## m-zirconium dioxide, N–Si complex (NO–SiZr), charge 0, spin 1/2, on the O site with 4 Zr at a mean 2.21 Å, about C1 symmetry, nucleus: N with 1 Si at 1.77 Å and 3 Zr at 2.42 to 2.86 Å, part of the defect and with the most spin
HSE06 hybrid DFT results
remark: this charge is never the stable one
net p spin on the atom (in its PAW sphere): 0.506 electrons

## free-standing ZrO2 slab (parent phase: monoclinic P21/c, orientation: (111), cation layers: 6), clean film with 1 Sr on the Zr sublattice and 1 O vacancy per cell (A = 49 Å²), Sr in the cation layer nearest the vacuum
r2SCAN+rVV10 results
remark: not checked against measurements
solution energy (taking up rock-salt SrO and giving off monoclinic ZrO2): -0.634 eV per Sr
change on doping in the vacuum-level step (face near the dopants minus far face): -0.34 eV

## the reaction Rh(EtCp)(cod)* → Rh(cyclo[CCH2CH2CHCHCH2CH2CH])(EtCp)* + H* on Rh(211) precovered with 1.1 (EtCp) per nm², 1.78 nm² cell, cod: 1,5-cyclooctadiene
harmonic transition-state theory on optB88-vdW//rev-vdW-DF2 results
remark: the same calculation in rev-vdW-DF2 missed its lab check on clean surfaces' barriers; an adsorbate's ring lies on the surface, and has nearly left its metal; DFT didn't follow the whole path; may be too fast, as any rise to the separated fragments isn't counted
log10 of the forward rate constant in s⁻¹ (200 °C): 7.3
log10 of the forward rate constant in s⁻¹ (300 °C): 8.1
log10 of the forward rate constant in s⁻¹ (400 °C): 8.7

## 2H-molybdenum disulphide in P63/mmc, N–N complex (NS–NS), 2H polytype, at the measured lattice, charge 0, D3h symmetry, local vibrational mode: the 2nd highest of 4, 2-fold degenerate
r2SCAN meta-GGA results
remark: the structure may be metastable in r2SCAN
harmonic wavenumber: 675 cm-1
harmonic wavenumber (¹⁵N in place of ¹⁴N at both of the defect's N): 655 cm-1

## ordered AlSb0.5As0.5 in P-4m2, Fe replacing Al (FeAl), alloy with an ordered atomic arrangement
HSE06 hybrid DFT results
remark: may be too deep; this method missed its lab check on levels
emission width at 300 K (electron capture at charge 0): 0.20 eV

## Al atom dissolved interstitially in amorphous TiB2, atom relaxed after insertion at the largest voids, unweighted mean over sites
r2SCAN meta-GGA results
remark: this method missed its lab check; a learned potential made the glass; the glass settled further at some sites; an estimate, as the glass settled further at some sites; other atoms move most in some hops; single hops understate the barrier to diffusion
solution energy at the easiest hop's saddle (against bulk Al): 2.36 eV

## β-Si3N4(0001) with surface Si-H and NH densities of 6.0 and 6.0 nm⁻², etch step (*N)2(*NH)SiH + HF(g) + HF(g) → (*N)2(*NH)SiF + HF(g) + H2(g) (HF replacing H, with a second HF as the proton's relay), A_cell = 1.50 nm²
RPBE//r2SCAN+rVV10 results
remark: r2SCAN+rVV10 missed its lab check on barriers
activation barrier (from the adsorbed state): 1.80 eV
transition-state energy (relative to the separated reactants): 1.27 eV
reverse barrier (from the adsorbed products): 2.68 eV

## niobium mononitride (NbN) in P-6m2, Cr_i migration
optB86b-vdW on r2SCAN geometries results
remark: not checked against measurements
migration barrier (in all three dimensions): 2.89 eV
solution energy at the highest saddle (against bulk Cr): 10.33 eV

## nucleophilic cleavage of the Si–O bond of SiF3–OSn(OH)3, a molecular model of tin silicate, by the F⁻ ion in water, 3 added explicit waters, c(etchant) = 1 mol/L, along the associative path
ωB97M-V/C-PCM//B3LYP-D4 results
remark: this method missed its lab check; includes the metal's uptake of water; the metal may hold too few waters; forms with a further bridge, which can be much lower, were left out
Gibbs energy of the third intermediate relative to the separated reactants (adduct, 25 °C): -87.8 kJ/mol
Gibbs energy of the fourth intermediate relative to the separated reactants (adduct, 25 °C): -84.6 kJ/mol
Gibbs energy of the fifth transition state relative to the separated reactants (Si-O breaks, 25 °C): -55.4 kJ/mol
Gibbs energy of the product complex relative to the separated reactants (25 °C): -63.1 kJ/mol

## gas-phase dissociation La(allyl)3 → La(allyl)2 + allyl
PBE0-D3(BJ)//ωB97X-D3(BJ) results
remark: not checked against measurements
bond dissociation energy at 0 K: 2.86 eV

## loss of one H atom from adsorbed H2O to the Mo(110) surface, leaving OH* and H*, at an iodine precoverage of 6.2 atoms per nm², slab cell with a surface area of 1.12 nm²
harmonic transition-state theory on RPBE//rev-vdW-DF2 results
log10 of the forward rate constant in s⁻¹ (200 °C): 6.3
log10 of the forward rate constant in s⁻¹ (300 °C): 7.4
log10 of the forward rate constant in s⁻¹ (400 °C): 8.2
log10 of the backward rate constant in s⁻¹ (300 °C, per site at unit coverages): -0.4

## amorphous In-Ga-Zn-O (In:Ga:Zn = 10:1:1), In atom (neighbours O at 2.05, 2.06, 2.11, 2.15 and 2.30 Å; nearest metal In at 3.30 Å; 3.4 Å from the defect) at interstitial H (charge +1; as a hydroxyl; nearest metals Ga at 2.4 Å, In at 2.6 Å, In at 2.8 Å, In at 2.9 Å and Zn at 3.2 Å)
LAK ΔSCF on r2SCAN geometries results
remark: not checked against measurements; a learned potential made the glass; includes a lasting rearrangement of the glass; without the cell's charged background, about 0.2 eV higher per unit of positive charge
core-level In 3d binding-energy shift (relative to its element's mean in the defect-free film): -0.15 eV

## amorphous HfO2 (6.7 OH per nm²) after substitution of Cl for OH at 1.7 per nm², recoil ejection of Hf from the surface, Hf pushed directly away from the surface along its normal, 6 Hf-O and 1 Hf-Cl bonds holding it, 3.57 Å beneath the uppermost atom, 1.19 nm² cell at 0 K
r2SCAN molecular dynamics results
remark: not checked against measurements; may be off, as the trajectory didn't conserve energy well; a learned potential made the glass
outward kinetic energy left to the HfCl(OH)3 once it has escaped (estimated after a recoil of 12.68 eV): 0.05 eV

## amorphous SiO2 with 4.1 OH per nm², band of the Si-O stretch of OH bonded to Si (mixed with the antisymmetric Si-O stretch of O bonded to two Si; the lower in wavenumber of 2 such; one mode per cell) at the reacting site after the step O-H* + O-Si(nPr)Cl2* → (O)2Si(nPr)Cl* + HCl (earlier: Si(nPr)Cl3 binds at O-H and loses Cl as HCl), 1.5 nm² cell
DFT (PBEsol) results
remark: not checked against measurements; one small patch, and a learned potential made the glass; the product may have lower forms; rough, from few k-points
infrared intensity (per cell, summed over both in-plane directions): 180 km/mol

## solid Au(CNtBu)(CF3) (CF3 has SMILES F[C-](F)F), molecular crystal, space group P21/c, 8 formula units per primitive cell, an ordered model of a disordered crystal
r2SCAN+rVV10//rev-vdW-DF2 results
remark: the same calculation in rev-vdW-DF2 missed its lab check on differences between like compounds; melting and decomposition are ignored; a very soft mode may overstate the entropy and pressure
log10 of the vapor pressure in Pa (25 °C): -5.2
log10 of the vapor pressure in Pa (75 °C): -2.2
log10 of the vapor pressure in Pa (125 °C): 0.0
log10 of the vapor pressure in Pa (175 °C): 1.6
sublimation temperature at a vapor pressure of 1 Torr: 465 K

## Si0.5Ge0.5(100)(2×1) with two H per dimer (one on each atom), etch step (*Ge)(*Si)(*SiH)Ge(OH) + H2O(g) + H2O(g) → (*Ge)(*Si)Ge(OH)2 + *SiH2 + H2O(g) (H2O breaking the Ge-Si dimer bond, with a second H2O as the proton's relay), reacting Ge (pre-reaction bonds Ge–O 1.81, Ge–Si 2.40/2.48, Ge–Ge 2.45 Å), 2.48 Å bond broken, 1.22 nm² slab cell
r2SCAN+rVV10 results
remark: one random arrangement of the alloy; the saddle covers only part of the step
zero-point correction to the activation barrier (from the adsorbed state): -0.12 eV
zero-point correction to the transition-state energy (relative to the separated reactants): 0.07 eV